Computed values

Compound; Space group; Case; Method; Remark; Binding energy (positive if they attract) [eV]
Ru; P63/mmc; Si-Cl pair (Si on Ru's site and Cl off-centre on a vacant Ru site), 96-site supercell, 3.70 Å apart, on lattice sites 4.27 Å apart, sharing 3 host neighbours, Cl beside 3 Ru; DFT-r2SCAN; "this method missed its lab check on indium's pairs in Cu and Ag; may include binding to the vacancy beside Cl; the interaction reaches far, so further shells and periodic images may matter"; -0.131
NiSi; Pnma; C-O pair (C off-centre on a vacant Ni site and O off-centre on a vacant Ni site), MnP type structure, 96-site supercell, 2.54 Å apart, on lattice sites 2.65 Å apart, sharing 1 host neighbour, C beside 4 Si, O beside 3 Si; DFT-r2SCAN; "not checked against measurements; may include binding to the vacancies beside the guests; the interaction reaches far, so further shells and periodic images may matter"; 1.510
Mo; Im-3m; Cl-N pair (Cl on Mo's site and interstitial N), 108-site supercell, 3.79 Å apart, sharing no host neighbours, N beside 6 Mo; RPBE on rescaled r²SCAN geometries; "not checked against measurements; the interaction reaches far, so further shells and periodic images may matter"; 0.272
cubic Al; Fm3̄m; complex of two titanium atoms replacing two aluminum atoms, 108-site supercell, 4.96 Å apart, on lattice sites 4.88 Å apart, sharing 2 host neighbours; PBEsol on rescaled r²SCAN geometries; the same calculation in r2SCAN missed its lab check on indium's pairs in Cu and Ag; 0.024
cubic Cu; Fm3̄m; substitutional Mn-Ti pair (both on Cu sites), 108-site supercell, 2.67 Å apart, on lattice sites 2.53 Å apart, sharing 4 host neighbours, antiparallel moments; DFT-r2SCAN; this method missed its lab check on indium's pairs in Cu and Ag; -0.090